Calculated properties

Task: estimate the TM result for Pd2Ge (P31m).
Answer: density of electronic states g(E) within roughly 0.4 eV on either side of the Fermi level 0.252 states/eV per atom

Q: What does DFT-HSE06 give for the (001) surface of Pd7Cu4In (P-1) (6.6 Å film) (remark: doubtful)?
A: The density of electronic states g(E) within roughly 0.2 eV on either side of the Fermi level is 0.310 states/eV per atom.